C2Li4NP3 (Amm2, no. 38) by DFT-LDA (remark: doubtful) -> hole effective mass mh* harmonically averaged over directions 0.134 m0
Bi2Sb2S3TeSe2 (Pm) by DFT-LDA -> hole effective mass mh* harmonically averaged over directions 0.509 m0
HfZrO4 (hafnium zirconate) (P21, no. 4) by GGA-PBE (remark: doubtful) -> hole effective mass mh* harmonically averaged over directions 2.452 m0
h-scandium(III) nitride by DFT-LDA (remark: doubtful: the gap is so narrow that the bands may be inverted) -> hole effective mass mh* harmonically averaged over directions 0.330 m0
HfN8Si3Zr2 (Pm, no. 6) by r2SCAN+D3(BJ) (remark: doubtful) -> hole effective mass mh* harmonically averaged over directions 1.739 m0
Cd3Se4Zn (I-42m, no. 121) by DFT-LDA -> hole effective mass mh* harmonically averaged over directions 0.192 m0
HgZnSnSe2S2 (C2) by GLLB-SC -> hole effective mass mh* harmonically averaged over directions 0.352 m0
In3O6Sc (Cm, no. 8) by r²SCAN (remark: doubtful) -> hole effective mass mh* harmonically averaged over directions 2.071 m0
Br3Cs2Ge2I3 (Cm, no. 8) by DFT-LDA (remark: doubtful: the gap is so narrow that the bands may be inverted) -> hole effective mass mh* harmonically averaged over directions 0.036 m0
BaO6PbSnTi (Pm, no. 6) by GGA-PBE (remark: doubtful) -> hole effective mass mh* harmonically averaged over directions 1.482 m0
Ge2SSe (Pm, no. 6), freestanding sheet, 1 layer by rev-vdW-DF2 -> hole effective mass mh* harmonically averaged over directions 0.293 m0
calcite-type cadmium(II) carbonate by PBE+D3(BJ) -> hole effective mass mh* harmonically averaged over directions 1.648 m0